DFT results

AgAl (space group R-3m), In substituting for Ag, 1 in 16 / DFT (PBEsol) / density of states within about 0.4 eV of the Fermi energy 0.331 states/eV per atom